## Ba2AlNbO6 [Fm-3m], Sn substituting for Nb, 1 in 4
r²SCAN results
a-axis length: 7.996 Å
mean dopant–neighbour distance over the 6 closest atoms: 2.084 Å
relative change in volume per atom: 0.756 %

## KAgF4 [I4/mcm]
HSE06 results
a-axis length: 5.990 Å
length of lattice vector c: 11.60 Å
expt.: a = 5.9, c = 11.15 Å (KBrF4 type, X-ray powder diffraction)

## Cd6S2Se3Te [Cm], Bi substituting for Se (site 2 of 3), 1 in 9
r²SCAN results
a-axis length: 15.80 Å
lattice constant b: 4.378 Å
length of lattice vector c: 10.46 Å
mean dopant–neighbour distance over the 4 closest atoms: 2.848 Å
relative change in volume per atom: 1.407 %

## Ti2V2C3N [R-3m]
r²SCAN results
a-axis length: 2.980 Å
length of lattice vector c: 29.12 Å

## ordered Mg0.25Cd0.25Zn0.5Se [I-42m], Se-site Br, on 1 of 16 sublattice sites
r²SCAN results
a-axis length: 5.876 Å
length of lattice vector c: 11.86 Å
mean dopant–neighbour distance over the 4 closest atoms: 2.776 Å
relative change in volume per atom: 2.222 %

## Sc2RhGeSi [C2/m]
r²SCAN results
a-axis length: 10.12 Å
lattice constant b: 4.047 Å
length of lattice vector c: 9.619 Å
crystal density: 5.617 g cm⁻³
mean nearest-neighbor separation: 2.558 Å
β (conventional cell): 118.3 degrees

## RbF2 [I4/mmm]
r²SCAN results
a-axis length: 3.894 Å
length of lattice vector c: 7.400 Å
crystal density: 3.655 g cm⁻³
mean nearest-neighbor separation: 2.218 Å
Rb–neighbour distance averaged over the 2 closest atoms: 2.716 Å

## Ca2IrSn8 [P4/mmm]
r²SCAN results
a-axis length: 4.703 Å
length of lattice vector c: 12.51 Å

## Sc2SbTe [R-3m], Sc-site Mo, on 1 of 14 sublattice sites
r²SCAN results
a-axis length: 4.164 Å
length of lattice vector c: 20.23 Å
mean dopant–neighbour distance over the 6 closest atoms: 2.910 Å
relative change in volume per atom: -0.945 %

## Co3Al4 [R3m], Ni substituting for Co (site 3 of 3), 8.33% Ni
PBEsol results
a-axis length: 2.702 Å
length of lattice vector c: 42.70 Å
mean dopant–neighbour distance over the 12 closest atoms: 2.577 Å
relative change in volume per atom: 0.132 %

## Ti2VPtN [Cmmm]
r²SCAN results
a-axis length: 5.834 Å
lattice constant b: 5.836 Å
length of lattice vector c: 3.843 Å
crystal density: 9.029 g cm⁻³
mean nearest-neighbor separation: 2.158 Å
V–neighbour distance averaged over the 2 closest atoms: 1.922 Å

## La4Ga3Sn [Pmm2], Ga-site Zn (site 1 of 3), on 1 of 12 sublattice sites
r²SCAN results
a-axis length: 4.311 Å
lattice constant b: 4.672 Å
length of lattice vector c: 11.62 Å
mean dopant–neighbour distance over the 2 closest atoms: 2.656 Å
relative change in volume per atom: -0.131 %

## Sr2CrTaO6 [I4/m], Sr-site Na, on 1 of 8 sublattice sites
r²SCAN results
remark: not the ground state
a-axis length: 5.543 Å
length of lattice vector c: 7.867 Å
mean dopant–neighbour distance over the 12 closest atoms: 2.805 Å
relative change in volume per atom: -1.333 %

## Mg4PtCu [I422]
r²SCAN results
a-axis length: 6.404 Å
length of lattice vector c: 5.310 Å

## Ta3CrSe8 [P-6m2]
rVV10 results
remark: not the ground state
a-axis length: 3.490 Å
length of lattice vector c: 25.34 Å

## Fr5AuBr4 [Fmmm], Br-site Se (site 2 of 2), on 1 of 12 sublattice sites
HSE06 results
a-axis length: 7.521 Å
lattice constant b: 7.520 Å
length of lattice vector c: 37.56 Å
mean dopant–neighbour distance over the 6 closest atoms: 3.785 Å
relative change in volume per atom: 0.446 %

## hexagonal CdS
HSE06 results
a-axis length: 4.170 Å
length of lattice vector c: 6.774 Å
expt.: a = 4.137, c = 6.716 Å (300 K)

## Mg3ZrPt2 [Pmc2_1]
r²SCAN results
a-axis length: 4.192 Å
lattice constant b: 8.164 Å
length of lattice vector c: 6.542 Å

## CaPt2AuO6 [C2/m], O-site N (3-fold site), on 1 of 18 sublattice sites
r²SCAN results
a-axis length: 7.251 Å
lattice constant b: 10.29 Å
length of lattice vector c: 3.281 Å
mean dopant–neighbour distance over the 3 closest atoms: 2.015 Å
relative change in volume per atom: -0.655 %

## SbAuF6 [P-1], F-site O (site 2 of 3), on 1 of 24 sublattice sites
PBEsol results
a-axis length: 5.328 Å
lattice constant b: 5.694 Å
length of lattice vector c: 5.995 Å
mean dopant–neighbour distance over the 2 closest atoms: 1.928 Å
relative change in volume per atom: -5.331 %

## Sn3Ge8Si [P3m1]
r²SCAN results
a-axis length: 4.147 Å
length of lattice vector c: 20.56 Å

## Pd2AgSn [P4/mmm]
PBEsol results
a-axis length: 4.159 Å
length of lattice vector c: 3.779 Å

## L12 TiAl3, Ti-site Ta, on 1 of 8 sublattice sites
r²SCAN results
a-axis length: 3.958 Å
mean dopant–neighbour distance over the 12 closest atoms: 2.810 Å
relative change in volume per atom: 0.145 %

## WRuCoSi3 [Pmm2]
r²SCAN results
a-axis length: 3.877 Å
lattice constant b: 3.943 Å
length of lattice vector c: 5.730 Å
crystal density: 8.117 g cm⁻³
mean nearest-neighbor separation: 2.384 Å
Co–neighbour distance averaged over the 8 closest atoms: 2.372 Å